| Formula | System | Method | Remark | Result |
|---|---|---|---|---|
| hydroxylated (110) face of rutile SnO₂ with 4.7 terminal OH and 4.7 bridging OH per nm² | reaction O-Sn(NMe2)3* → O-SnH(NMe2)2* + MeN=CH2 (β-hydride elimination; following O-H* + Sn(NMe2)4 → O-Sn(NMe2)3* + HNMe2; the grafted Sn is bonded to one O and one OH of the surface), 1.29 nm² cell | RPBE//r²SCAN+rVV10 | not checked against measurements; sensitive to the slab's thickness | ΔE_rxn (separated products, best site found) 0.18 eV |
| unpassivated Rh(111) surface | reaction H2 → H* + H* (dissociative adsorption), 0.99 nm² cell | r²SCAN+rVV10 | not checked against measurements; r2SCAN+rVV10's magnetism here may be an artefact | energy of adsorption before reaction, with negative values for bound states -0.64 eV; energy of reaction, from isolated reactants to product -1.24 eV |
| amorphous SiO₂ with 4.1×10¹⁴ OH/cm² | reaction O-H* + MoO2Cl2 → O-MoO2Cl* + HCl at a full inhibitor layer of butyltrihydroxysilane (bound by Si(nBu)(OH)3 + H* → SiC4H11O2* + H2O; 2.8 per nm²), 1.45 nm² cell | rev-vdW-DF2//r²SCAN+rVV10 | not checked against measurements; one patch of a glass that a learned potential made; the slab has a lower form | energy change of reaction from isolated reactants to adsorbed products 0.42 eV |
| Si₀.₅Ge₀.₅(100)-2×1 capped with one H per dimer atom | etch step (*Ge)2(*SiH)Ge(OH) + H2O(g) → (*Ge)2Ge(OH)2 + *SiH2 (H2O breaking the Ge-Si dimer bond), 1.22 nm² cell | RPBE//r²SCAN+rVV10 | not checked against measurements; one random arrangement of the alloy | energy of adsorption before the reaction step (negative if bound) -0.06 eV; reaction energy referenced to the separated reactants 0.22 eV |
| equilibrium in water between reactants [VO₂(OH)₂]⁻ + Cl⁻ + H⁺ and products [VO₂Cl(OH)]⁻ + H₂O | - | ωB97M-V/SMD//B3LYP-D4 with 12 explicit outer waters plus a DLPNO-CCSD(T) correction found without them | not checked against measurements, and ωB97M-V/SMD's mean absolute error on binding constants is 1.8 log units; a large T1 diagnostic | log K at 25 °C 3.8 |
| V_O with added F near the a-HfO₂/a-InGaZnO₄ interface | 1.0 Å into the amorphous InGaZnO4 from interface 1 | HISS | one site in one model; one charge is only metastable; includes a wider rearrangement of the stack; the same calculation in HSE06 missed its lab check | thermodynamic charge-state transition energy (+1/0) measured from the valence band top of amorphous InGaZnO₄ 5.48 eV |
| gaseous WClBr3⁺ | cation of: tribromochlorotungsten | ωB97M-V//ωB97X-D3(BJ) | - | spin multiplicity of the ground state 2 |
| the gas-phase silylation Ru(CH3)Cp(CO)2 + SiH4 → Ru(SiH3)(CH3)(CO)2 + CpH | - | ωB97M-V//ωB97X-D3(BJ) | not checked against measurements; the saddle lies below the separated products; part of the path wasn't followed, so the barrier may be higher | singlet TS enthalpy relative to isolated reactants (T = 298 K) 160.6 kJ/mol |
| splitting of surface-bound PH into adsorbed hydrogen and phosphorus atoms on Si-terminated tetragonal MoSi₂(112) | - | RPBE//rev-vdW-DF2 | not checked against measurements; the surface itself rearranges | ΔEr (each adsorbed species calculated separately) -0.82 eV |
| OH-functionalized 4H-SiC(0001) with one group on each top-layer Si atom | reaction O-H* + MoF6 → O-MoF5* + HF, 0.98 nm² cell | HSE06-D3(BJ)//r²SCAN+rVV10 | r2SCAN+rVV10 missed its lab check on barriers; a higher saddle may lie on the way; an electron probably moves on adsorption; its electronic state is in doubt; on the hexagonally stacked one of this polytype's two terraces | activation barrier relative to the adsorbed state 0.18 eV |
| the gas-phase ion-pair formation e⁻ + InMe2(OH2) → InMe2⁻ + H2O⁺ + e⁻ | - | CCSD(T)//ωB97X-D3(BJ) | not checked against measurements | thermochemical threshold Eth(0 K) 11.51 eV |
| reaction AlCpI2* → AlI2* + (Cp)* on Al/Co-terminated CoAl(110) | - | harmonic transition-state theory on r²SCAN+rVV10//rev-vdW-DF2 | the same calculation in rev-vdW-DF2 missed its lab check on barriers; a bond is so stretched that an adsorbate may be little more than its pieces; the energy of spin polarization is rev-vdW-DF2's; the barrier may be far too high, as the path may not begin at the reactant's lowest pose; only an estimate, as no saddle converged; the slab's lower magnetic state isn't used | log10 of the backward rate constant in site⁻¹ s⁻¹ at 300 °C and unit coverages 8.9 |